Relaxed structures from a DFT study of atomic H adsorbed on Ir(111) precovered with 3.9 CO per nm²

They can include metastable forms and reference structures, such as a clean host or a free molecule. Learned potentials proposed many of the starting structures, and made any amorphous part.

A slab (C4HIr96O4), relaxed in rev-vdW-DF2 with the first 64 atoms held:
105
Lattice="10.9144 0 0 -5.4572 9.4522 0 0 0 27.5" pbc="T T F"
Ir 1.364 0.788 6
Ir 4.093 0.788 6
Ir 6.822 0.788 6
Ir 9.55 0.788 6
Ir 0 3.151 6
Ir 2.729 3.151 6
Ir 5.457 3.151 6
Ir 8.186 3.151 6
Ir -1.364 5.514 6
Ir 1.364 5.514 6
Ir 4.093 5.514 6
Ir 6.822 5.514 6
Ir -2.729 7.877 6
Ir 0 7.877 6
Ir 2.729 7.877 6
Ir 5.457 7.877 6
Ir 0 0 8.228
Ir 2.729 0 8.228
Ir 5.457 0 8.228
Ir 8.186 0 8.228
Ir -1.364 2.363 8.228
Ir 1.364 2.363 8.228
Ir 4.093 2.363 8.228
Ir 6.822 2.363 8.228
Ir -2.729 4.726 8.228
Ir 0 4.726 8.228
Ir 2.729 4.726 8.228
Ir 5.457 4.726 8.228
Ir -4.093 7.089 8.228
Ir -1.364 7.089 8.228
Ir 1.364 7.089 8.228
Ir 4.093 7.089 8.228
Ir 0 1.575 10.456
Ir 2.729 1.575 10.456
Ir 5.457 1.575 10.456
Ir 8.186 1.575 10.456
Ir -1.364 3.938 10.456
Ir 1.364 3.938 10.456
Ir 4.093 3.938 10.456
Ir 6.822 3.938 10.456
Ir -2.729 6.301 10.456
Ir 0 6.301 10.456
Ir 2.729 6.301 10.456
Ir 5.457 6.301 10.456
Ir -4.093 8.665 10.456
Ir -1.364 8.665 10.456
Ir 1.364 8.665 10.456
Ir 4.093 8.665 10.456
Ir 1.364 0.788 12.684
Ir 4.093 0.788 12.684
Ir 6.822 0.788 12.684
Ir 9.55 0.788 12.684
Ir 0 3.151 12.684
Ir 2.729 3.151 12.684
Ir 5.457 3.151 12.684
Ir 8.186 3.151 12.684
Ir -1.364 5.514 12.684
Ir 1.364 5.514 12.684
Ir 4.093 5.514 12.684
Ir 6.822 5.514 12.684
Ir -2.729 7.877 12.684
Ir 0 7.877 12.684
Ir 2.729 7.877 12.684
Ir 5.457 7.877 12.684
Ir 2.73 0.007 14.915
Ir -1.356 2.363 14.89
Ir 1.376 2.351 14.906
Ir 4.088 2.352 14.906
Ir 6.823 2.373 14.908
Ir 0.001 4.737 14.909
Ir 2.738 4.727 14.889
Ir 5.47 4.718 14.907
Ir 8.182 4.722 14.911
Ir -4.082 7.091 14.895
Ir -1.354 7.078 14.911
Ir 1.359 7.08 14.905
Ir 4.097 7.099 14.909
Ir 0.003 9.45 14.893
Ir 2.739 9.442 14.906
Ir 5.457 9.441 14.91
Ir -0.006 1.587 17.063
Ir 5.477 1.555 17.06
Ir 8.205 1.571 17.065
Ir -1.342 3.916 17.061
Ir 1.384 3.933 17.063
Ir 4.089 3.949 17.062
Ir -2.731 6.279 17.085
Ir 2.752 6.28 17.062
Ir 5.463 6.288 17.066
Ir -4.099 8.659 17.083
Ir -1.313 8.674 17.091
Ir 1.362 8.672 17.063
Ir 2.744 1.59 17.305
Ir 6.833 3.926 17.302
Ir 0.035 6.285 17.306
Ir 4.1 8.661 17.3
H -2.721 7.892 18.118
C 2.732 1.593 19.149
C 6.842 3.917 19.147
C 0.033 6.264 19.15
C 4.101 8.659 19.145
O 2.723 1.593 20.304
O 6.85 3.911 20.303
O 0.032 6.249 20.305
O 4.104 8.658 20.301

A slab (C4HIr96O4), relaxed in rev-vdW-DF2 with the first 64 atoms held:
105
Lattice="10.9144 0 0 -5.4572 9.4522 0 0 0 27.5" pbc="T T F"
Ir 1.364 0.788 6
Ir 4.093 0.788 6
Ir 6.822 0.788 6
Ir 9.55 0.788 6
Ir 0 3.151 6
Ir 2.729 3.151 6
Ir 5.457 3.151 6
Ir 8.186 3.151 6
Ir -1.364 5.514 6
Ir 1.364 5.514 6
Ir 4.093 5.514 6
Ir 6.822 5.514 6
Ir -2.729 7.877 6
Ir 0 7.877 6
Ir 2.729 7.877 6
Ir 5.457 7.877 6
Ir 0 0 8.228
Ir 2.729 0 8.228
Ir 5.457 0 8.228
Ir 8.186 0 8.228
Ir -1.364 2.363 8.228
Ir 1.364 2.363 8.228
Ir 4.093 2.363 8.228
Ir 6.822 2.363 8.228
Ir -2.729 4.726 8.228
Ir 0 4.726 8.228
Ir 2.729 4.726 8.228
Ir 5.457 4.726 8.228
Ir -4.093 7.089 8.228
Ir -1.364 7.089 8.228
Ir 1.364 7.089 8.228
Ir 4.093 7.089 8.228
Ir 0 1.575 10.456
Ir 2.729 1.575 10.456
Ir 5.457 1.575 10.456
Ir 8.186 1.575 10.456
Ir -1.364 3.938 10.456
Ir 1.364 3.938 10.456
Ir 4.093 3.938 10.456
Ir 6.822 3.938 10.456
Ir -2.729 6.301 10.456
Ir 0 6.301 10.456
Ir 2.729 6.301 10.456
Ir 5.457 6.301 10.456
Ir -4.093 8.665 10.456
Ir -1.364 8.665 10.456
Ir 1.364 8.665 10.456
Ir 4.093 8.665 10.456
Ir 1.364 0.788 12.684
Ir 4.093 0.788 12.684
Ir 6.822 0.788 12.684
Ir 9.55 0.788 12.684
Ir 0 3.151 12.684
Ir 2.729 3.151 12.684
Ir 5.457 3.151 12.684
Ir 8.186 3.151 12.684
Ir -1.364 5.514 12.684
Ir 1.364 5.514 12.684
Ir 4.093 5.514 12.684
Ir 6.822 5.514 12.684
Ir -2.729 7.877 12.684
Ir 0 7.877 12.684
Ir 2.729 7.877 12.684
Ir 5.457 7.877 12.684
Ir 0.002 -0.001 14.924
Ir 5.471 0.005 14.912
Ir 6.822 2.348 14.917
Ir -1.345 2.352 14.908
Ir 1.36 2.353 14.908
Ir 4.112 2.356 14.907
Ir -2.722 4.717 14.891
Ir 0.009 4.732 14.906
Ir 2.74 4.723 14.895
Ir 5.466 4.734 14.904
Ir -1.347 7.082 14.907
Ir 1.362 7.083 14.91
Ir 4.11 7.089 14.917
Ir 6.812 7.083 14.911
Ir -2.729 9.441 14.896
Ir 2.74 9.441 14.899
Ir 2.749 1.556 17.065
Ir 8.201 1.569 17.067
Ir -1.371 3.935 17.064
Ir 1.397 3.929 17.061
Ir 4.086 3.933 17.064
Ir 6.855 3.928 17.06
Ir -2.71 6.284 17.066
Ir 2.74 6.271 17.065
Ir -4.051 8.65 17.067
Ir -1.371 8.66 17.065
Ir 1.382 8.653 17.062
Ir 4.079 8.659 17.135
Ir 0.023 1.57 17.303
Ir 5.471 1.564 17.308
Ir 0.016 6.285 17.31
Ir 5.48 6.275 17.31
H 3.985 8.648 18.735
C 0.056 1.615 19.147
C 5.479 1.567 19.153
C 5.504 6.239 19.153
C 0.022 6.292 19.154
O 0.075 1.637 20.302
O 5.485 1.569 20.308
O 5.515 6.219 20.308
O 0.025 6.297 20.31

A slab (C4HIr96O4), relaxed in rev-vdW-DF2 with the first 64 atoms held:
105
Lattice="10.9144 0 0 -5.4572 9.4522 0 0 0 27.5" pbc="T T F"
Ir 1.364 0.788 6
Ir 4.093 0.788 6
Ir 6.822 0.788 6
Ir 9.55 0.788 6
Ir 0 3.151 6
Ir 2.729 3.151 6
Ir 5.457 3.151 6
Ir 8.186 3.151 6
Ir -1.364 5.514 6
Ir 1.364 5.514 6
Ir 4.093 5.514 6
Ir 6.822 5.514 6
Ir -2.729 7.877 6
Ir 0 7.877 6
Ir 2.729 7.877 6
Ir 5.457 7.877 6
Ir 0 0 8.228
Ir 2.729 0 8.228
Ir 5.457 0 8.228
Ir 8.186 0 8.228
Ir -1.364 2.363 8.228
Ir 1.364 2.363 8.228
Ir 4.093 2.363 8.228
Ir 6.822 2.363 8.228
Ir -2.729 4.726 8.228
Ir 0 4.726 8.228
Ir 2.729 4.726 8.228
Ir 5.457 4.726 8.228
Ir -4.093 7.089 8.228
Ir -1.364 7.089 8.228
Ir 1.364 7.089 8.228
Ir 4.093 7.089 8.228
Ir 0 1.575 10.456
Ir 2.729 1.575 10.456
Ir 5.457 1.575 10.456
Ir 8.186 1.575 10.456
Ir -1.364 3.938 10.456
Ir 1.364 3.938 10.456
Ir 4.093 3.938 10.456
Ir 6.822 3.938 10.456
Ir -2.729 6.301 10.456
Ir 0 6.301 10.456
Ir 2.729 6.301 10.456
Ir 5.457 6.301 10.456
Ir -4.093 8.665 10.456
Ir -1.364 8.665 10.456
Ir 1.364 8.665 10.456
Ir 4.093 8.665 10.456
Ir 1.364 0.788 12.684
Ir 4.093 0.788 12.684
Ir 6.822 0.788 12.684
Ir 9.55 0.788 12.684
Ir 0 3.151 12.684
Ir 2.729 3.151 12.684
Ir 5.457 3.151 12.684
Ir 8.186 3.151 12.684
Ir -1.364 5.514 12.684
Ir 1.364 5.514 12.684
Ir 4.093 5.514 12.684
Ir 6.822 5.514 12.684
Ir -2.729 7.877 12.684
Ir 0 7.877 12.684
Ir 2.729 7.877 12.684
Ir 5.457 7.877 12.684
Ir 8.186 0.004 14.915
Ir 6.836 2.35 14.908
Ir 1.367 2.372 14.907
Ir 4.105 2.361 14.891
Ir 9.551 2.358 14.909
Ir -2.713 4.727 14.891
Ir 0.016 4.718 14.918
Ir 2.722 4.717 14.908
Ir 5.462 4.735 14.91
Ir -1.355 7.094 14.921
Ir 1.369 7.082 14.902
Ir 4.101 7.074 14.912
Ir 6.826 7.076 14.911
Ir -5.447 9.45 14.891
Ir -2.715 9.437 14.905
Ir -0.002 9.435 14.908
Ir 0.024 1.551 17.062
Ir 2.754 1.568 17.058
Ir 5.459 1.583 17.064
Ir -1.373 3.938 17.068
Ir 4.118 3.917 17.062
Ir 6.845 3.93 17.066
Ir -2.715 6.275 17.066
Ir 0.02 6.292 17.136
Ir 2.741 6.306 17.065
Ir 1.391 8.649 17.063
Ir -4.095 8.673 17.064
Ir 4.119 8.658 17.067
Ir 8.206 1.567 17.311
Ir 1.391 3.916 17.308
Ir 5.478 6.294 17.312
Ir -1.352 8.67 17.31
H 0.014 6.279 18.736
C 8.204 1.561 19.156
C 1.414 3.852 19.151
C 5.475 6.286 19.157
C -1.386 8.713 19.154
O 8.202 1.557 20.311
O 1.425 3.811 20.305
O 5.472 6.281 20.312
O -1.409 8.737 20.308

A slab (C4HIr96O4), relaxed in rev-vdW-DF2 with the first 64 atoms held:
105
Lattice="10.9144 0 0 -5.4572 9.4522 0 0 0 27.5" pbc="T T F"
Ir 1.364 0.788 6
Ir 4.093 0.788 6
Ir 6.822 0.788 6
Ir 9.55 0.788 6
Ir 0 3.151 6
Ir 2.729 3.151 6
Ir 5.457 3.151 6
Ir 8.186 3.151 6
Ir -1.364 5.514 6
Ir 1.364 5.514 6
Ir 4.093 5.514 6
Ir 6.822 5.514 6
Ir -2.729 7.877 6
Ir 0 7.877 6
Ir 2.729 7.877 6
Ir 5.457 7.877 6
Ir 0 0 8.228
Ir 2.729 0 8.228
Ir 5.457 0 8.228
Ir 8.186 0 8.228
Ir -1.364 2.363 8.228
Ir 1.364 2.363 8.228
Ir 4.093 2.363 8.228
Ir 6.822 2.363 8.228
Ir -2.729 4.726 8.228
Ir 0 4.726 8.228
Ir 2.729 4.726 8.228
Ir 5.457 4.726 8.228
Ir -4.093 7.089 8.228
Ir -1.364 7.089 8.228
Ir 1.364 7.089 8.228
Ir 4.093 7.089 8.228
Ir 0 1.575 10.456
Ir 2.729 1.575 10.456
Ir 5.457 1.575 10.456
Ir 8.186 1.575 10.456
Ir -1.364 3.938 10.456
Ir 1.364 3.938 10.456
Ir 4.093 3.938 10.456
Ir 6.822 3.938 10.456
Ir -2.729 6.301 10.456
Ir 0 6.301 10.456
Ir 2.729 6.301 10.456
Ir 5.457 6.301 10.456
Ir -4.093 8.665 10.456
Ir -1.364 8.665 10.456
Ir 1.364 8.665 10.456
Ir 4.093 8.665 10.456
Ir 1.364 0.788 12.684
Ir 4.093 0.788 12.684
Ir 6.822 0.788 12.684
Ir 9.55 0.788 12.684
Ir 0 3.151 12.684
Ir 2.729 3.151 12.684
Ir 5.457 3.151 12.684
Ir 8.186 3.151 12.684
Ir -1.364 5.514 12.684
Ir 1.364 5.514 12.684
Ir 4.093 5.514 12.684
Ir 6.822 5.514 12.684
Ir -2.729 7.877 12.684
Ir 0 7.877 12.684
Ir 2.729 7.877 12.684
Ir 5.457 7.877 12.684
Ir 2.729 0.013 14.91
Ir 5.465 -0.001 14.899
Ir 1.379 2.353 14.904
Ir 4.086 2.358 14.906
Ir 6.821 2.373 14.907
Ir 9.551 2.356 14.886
Ir 0.007 4.725 14.893
Ir 2.744 4.731 14.9
Ir 5.462 4.722 14.908
Ir 8.171 4.718 14.91
Ir -1.364 7.087 14.9
Ir 1.393 7.083 14.905
Ir 4.09 7.09 14.93
Ir 6.819 7.09 14.897
Ir 2.744 9.438 14.905
Ir 5.46 9.442 14.905
Ir -0.006 1.594 17.062
Ir 5.474 1.553 17.061
Ir 8.199 1.575 17.062
Ir -1.334 3.93 17.066
Ir 1.349 3.936 17.057
Ir 4.106 3.928 17.057
Ir -2.707 6.278 17.086
Ir 0.002 6.286 17.063
Ir 5.484 6.288 17.07
Ir -4.094 8.658 17.08
Ir -1.308 8.655 17.098
Ir 1.352 8.672 17.069
Ir 2.738 1.587 17.299
Ir 6.837 3.929 17.309
Ir 2.72 6.275 17.3
Ir 4.11 8.685 17.289
H -2.703 7.881 18.122
C 2.739 1.6 19.145
C 2.661 6.103 19.137
C 4.202 8.827 19.128
C 6.829 3.915 19.153
O 2.739 1.608 20.3
O 6.825 3.907 20.308
O 2.625 5.988 20.287
O 4.264 8.917 20.279

A slab (C4HIr96O4), relaxed in rev-vdW-DF2 with the first 64 atoms held:
105
Lattice="10.9144 0 0 -5.4572 9.4522 0 0 0 27.5" pbc="T T F"
Ir 1.364 0.788 6
Ir 4.093 0.788 6
Ir 6.822 0.788 6
Ir 9.55 0.788 6
Ir 0 3.151 6
Ir 2.729 3.151 6
Ir 5.457 3.151 6
Ir 8.186 3.151 6
Ir -1.364 5.514 6
Ir 1.364 5.514 6
Ir 4.093 5.514 6
Ir 6.822 5.514 6
Ir -2.729 7.877 6
Ir 0 7.877 6
Ir 2.729 7.877 6
Ir 5.457 7.877 6
Ir 0 0 8.228
Ir 2.729 0 8.228
Ir 5.457 0 8.228
Ir 8.186 0 8.228
Ir -1.364 2.363 8.228
Ir 1.364 2.363 8.228
Ir 4.093 2.363 8.228
Ir 6.822 2.363 8.228
Ir -2.729 4.726 8.228
Ir 0 4.726 8.228
Ir 2.729 4.726 8.228
Ir 5.457 4.726 8.228
Ir -4.093 7.089 8.228
Ir -1.364 7.089 8.228
Ir 1.364 7.089 8.228
Ir 4.093 7.089 8.228
Ir 0 1.575 10.456
Ir 2.729 1.575 10.456
Ir 5.457 1.575 10.456
Ir 8.186 1.575 10.456
Ir -1.364 3.938 10.456
Ir 1.364 3.938 10.456
Ir 4.093 3.938 10.456
Ir 6.822 3.938 10.456
Ir -2.729 6.301 10.456
Ir 0 6.301 10.456
Ir 2.729 6.301 10.456
Ir 5.457 6.301 10.456
Ir -4.093 8.665 10.456
Ir -1.364 8.665 10.456
Ir 1.364 8.665 10.456
Ir 4.093 8.665 10.456
Ir 1.364 0.788 12.684
Ir 4.093 0.788 12.684
Ir 6.822 0.788 12.684
Ir 9.55 0.788 12.684
Ir 0 3.151 12.684
Ir 2.729 3.151 12.684
Ir 5.457 3.151 12.684
Ir 8.186 3.151 12.684
Ir -1.364 5.514 12.684
Ir 1.364 5.514 12.684
Ir 4.093 5.514 12.684
Ir 6.822 5.514 12.684
Ir -2.729 7.877 12.684
Ir 0 7.877 12.684
Ir 2.729 7.877 12.684
Ir 5.457 7.877 12.684
Ir 5.459 0.013 14.907
Ir 1.367 2.348 14.89
Ir 4.108 2.354 14.907
Ir 6.811 2.355 14.907
Ir 9.55 2.353 14.894
Ir 0 4.726 14.889
Ir 2.743 4.731 14.89
Ir 5.466 4.735 14.9
Ir 8.18 4.73 14.893
Ir -1.371 7.092 14.893
Ir 1.373 7.094 14.894
Ir 4.119 7.102 14.929
Ir 6.809 7.096 14.938
Ir -2.732 9.44 14.899
Ir 2.739 9.446 14.898
Ir 5.459 9.423 14.929
Ir 0.011 1.606 17.063
Ir 2.724 1.593 17.058
Ir 8.204 1.595 17.058
Ir -1.343 3.903 17.093
Ir 1.384 3.927 17.07
Ir 4.075 3.934 17.058
Ir 6.847 3.918 17.056
Ir -2.704 6.287 17.088
Ir 0.041 6.301 17.092
Ir 2.708 6.276 17.063
Ir 1.357 8.639 17.058
Ir -1.334 8.652 17.055
Ir 5.464 1.571 17.303
Ir 5.466 6.251 17.285
Ir -4.045 8.682 17.285
Ir 4.059 8.684 17.302
H -1.33 5.494 18.136
C 5.462 1.562 19.149
C 5.469 6.025 19.12
C -3.848 8.791 19.12
C 3.867 8.793 19.135
O 5.461 1.553 20.304
O 5.475 5.882 20.267
O -3.722 8.858 20.267
O 3.747 8.861 20.283

A slab (C4Ir96O4), relaxed in rev-vdW-DF2 with the first 64 atoms held:
104
Lattice="10.9144 0 0 -5.4572 9.4522 0 0 0 27.5" pbc="T T F"
Ir 1.364 0.788 6
Ir 4.093 0.788 6
Ir 6.822 0.788 6
Ir 9.55 0.788 6
Ir 0 3.151 6
Ir 2.729 3.151 6
Ir 5.457 3.151 6
Ir 8.186 3.151 6
Ir -1.364 5.514 6
Ir 1.364 5.514 6
Ir 4.093 5.514 6
Ir 6.822 5.514 6
Ir -2.729 7.877 6
Ir 0 7.877 6
Ir 2.729 7.877 6
Ir 5.457 7.877 6
Ir 0 0 8.228
Ir 2.729 0 8.228
Ir 5.457 0 8.228
Ir 8.186 0 8.228
Ir -1.364 2.363 8.228
Ir 1.364 2.363 8.228
Ir 4.093 2.363 8.228
Ir 6.822 2.363 8.228
Ir -2.729 4.726 8.228
Ir 0 4.726 8.228
Ir 2.729 4.726 8.228
Ir 5.457 4.726 8.228
Ir -4.093 7.089 8.228
Ir -1.364 7.089 8.228
Ir 1.364 7.089 8.228
Ir 4.093 7.089 8.228
Ir 0 1.575 10.456
Ir 2.729 1.575 10.456
Ir 5.457 1.575 10.456
Ir 8.186 1.575 10.456
Ir -1.364 3.938 10.456
Ir 1.364 3.938 10.456
Ir 4.093 3.938 10.456
Ir 6.822 3.938 10.456
Ir -2.729 6.301 10.456
Ir 0 6.301 10.456
Ir 2.729 6.301 10.456
Ir 5.457 6.301 10.456
Ir -4.093 8.665 10.456
Ir -1.364 8.665 10.456
Ir 1.364 8.665 10.456
Ir 4.093 8.665 10.456
Ir 1.364 0.788 12.684
Ir 4.093 0.788 12.684
Ir 6.822 0.788 12.684
Ir 9.55 0.788 12.684
Ir 0 3.151 12.684
Ir 2.729 3.151 12.684
Ir 5.457 3.151 12.684
Ir 8.186 3.151 12.684
Ir -1.364 5.514 12.684
Ir 1.364 5.514 12.684
Ir 4.093 5.514 12.684
Ir 6.822 5.514 12.684
Ir -2.729 7.877 12.684
Ir 0 7.877 12.684
Ir 2.729 7.877 12.684
Ir 5.457 7.877 12.684
Ir 0.009 0.001 14.892
Ir 8.187 0.01 14.91
Ir 1.366 2.373 14.911
Ir 4.102 2.364 14.892
Ir 6.833 2.352 14.908
Ir 9.546 2.354 14.907
Ir -2.72 4.727 14.892
Ir 0.011 4.715 14.908
Ir 2.724 4.717 14.907
Ir 5.458 4.736 14.911
Ir -1.363 7.099 14.91
Ir 1.373 7.09 14.892
Ir 4.104 7.078 14.908
Ir 6.817 7.08 14.907
Ir -2.717 9.441 14.908
Ir -0.004 9.443 14.907
Ir 0.021 1.555 17.064
Ir 2.749 1.571 17.066
Ir 5.453 1.585 17.065
Ir -1.369 3.948 17.065
Ir 4.114 3.917 17.063
Ir 6.842 3.934 17.066
Ir -2.708 6.281 17.063
Ir 0.021 6.297 17.065
Ir 2.724 6.312 17.065
Ir 1.385 8.644 17.063
Ir -4.097 8.675 17.065
Ir 4.114 8.66 17.066
Ir 8.201 1.57 17.306
Ir 1.38 3.933 17.307
Ir 5.473 6.296 17.306
Ir -1.349 8.659 17.307
C 8.201 1.562 19.151
C 1.376 3.93 19.152
C 5.472 6.288 19.151
C -1.346 8.645 19.151
O 8.203 1.556 20.306
O 1.375 3.928 20.307
O 5.473 6.283 20.306
O -1.343 8.635 20.307
